According to rev-vdW-DF2//r2SCAN+rVV10, the reaction O-H* + MoO2Cl2 → O-MoO2Cl* + HCl at a full inhibitor layer of pinacolborane (bound by HBpin + H* → BC6H12O2* + H2; 2.8 per nm²) on amorphous SiO₂ film surface with an areal OH density of 4.1/nm² (1.45 nm² cell) (remark: not checked against measurements; one patch of a glass that a learned potential made; the reference layer relaxed to a lower form; the slab has a lower form) has an energy of the transition state with respect to the separated reactants of 1.48 eV, an activation barrier relative to the adsorbed state of 1.86 eV, a final-state energy with products adsorbed, relative to reactants at infinite separation of 1.35 eV and an overall energy change of reaction from isolated reactants to isolated products of 1.19 eV.

According to r2SCAN+rVV10, the reaction HfCp2Cl2 → Hf(C5H5)2Cl* + Cl* (HfCp2Cl2 = dichlorobis(cyclopentadienyl)hafnium) at a full inhibitor layer of butanethiol (bound by BuSH → C4H9S* + ½ H2; 5.7 per nm²) on clean Ru(0001) surface (1.57 nm² cell) (remark: not checked against measurements; a surface atom is drawn up, over an unknown barrier; from a constrained structure, not a true saddle; the inhibitors move aside, over an unknown barrier) has an energy of the transition state with respect to the separated reactants of 5.30 eV, an activation barrier relative to the adsorbed state of 5.87 eV and an increase in TS energy caused by the inhibitor, relative to the uninhibited surface, each at its best site of 7.54 eV.

According to optB88-vdW//r2SCAN+rVV10, the reaction Ru(acac)2(CO)2 → C12H13O6Ru* + H* (by C-H scission; Ru(acac)2(CO)2 = bis(acetylacetonato)dicarbonylruthenium) on clean W(110) surface (1.48 nm² cell) (remark: r2SCAN+rVV10 missed its lab check on barriers; a lower path may exist) has an energy of the transition state with respect to the separated reactants of -3.41 eV.

According to r2SCAN+rVV10, the reaction N-H* + Ru(EtCp)2 → N-Ru(EtCp)* + EtCpH (Ru(EtCp)2 = bis(ethylcyclopentadienyl)ruthenium) at a full inhibitor layer of hexafluoroacetylacetone (enol) (bound by Hhfac + NH2* → C5HO2F6* + NH3; 1.7 per nm²), less one molecule per cell, on a-Si₃N₄ with 4.3 NH₂/nm² and 4.3 NH/nm² (1.16 nm² cell) (remark: not checked against measurements; its edge-sharing tetrahedra may be unusually reactive; one patch of a glass that a learned potential made; the slab has a lower form) has an energy of the transition state with respect to the separated reactants of 1.43 eV, an activation barrier relative to the adsorbed state of 2.66 eV, an increase in TS energy caused by the inhibitor, relative to the uninhibited surface, each at its best site of -0.18 eV, a final-state energy with products adsorbed, relative to reactants at infinite separation of 0.53 eV and an overall energy change of reaction from isolated reactants to isolated products of 1.89 eV.

According to r2SCAN+rVV10, the reaction [C5H7O2]* + MoOF4 → F* + [C5H7O2]MoOF3* at a full inhibitor layer of acetylacetone (enol) (bound by Hacac + OH* → C5H7O2* + H2O; 3.6 per nm²), less one molecule per cell, on amorphous Al₂O₃ film surface with an areal OH density of 7.2/nm² (1.11 nm² cell) (remark: not checked against measurements; one patch of a glass that a learned potential made; the slab has a lower form) has an energy of the transition state with respect to the separated reactants of 0.38 eV, an activation barrier relative to the adsorbed state of 1.66 eV and a final-state energy with products adsorbed, relative to reactants at infinite separation of -0.24 eV.

According to optB88-vdW//r2SCAN+rVV10, the reaction RuO4 → RuO3* + O* at a full inhibitor layer of N,N-dimethylaniline (bound by PhNMe2 → C8H10N* + ½ H2; 2.2 per nm²) on clean TiN(100) surface (1.78 nm² cell) (remark: not checked against measurements; an unconfirmed saddle; its electronic state is in doubt) has an energy of the transition state with respect to the separated reactants of -4.79 eV and an increase in TS energy caused by the inhibitor, relative to the uninhibited surface, each at its best site of 1.28 eV.

At the r2SCAN+rVV10 level, the reaction HfCl4 → HfCl3* + Cl* at a full inhibitor layer of aniline (bound by aniline + OH* → C6H6N* + H2O; 4.2 per nm²) on amorphous HfO₂ film surface with an areal OH density of 6.7/nm² (1.19 nm² cell) (remark: not checked against measurements; an unconfirmed saddle; one patch of a glass that a learned potential made; other bonds change too) shows an energy of the transition state with respect to the separated reactants of 1.29 eV, an activation barrier relative to the adsorbed state of 1.90 eV and an increase in TS energy caused by the inhibitor, relative to the uninhibited surface, each at its best site of 3.57 eV.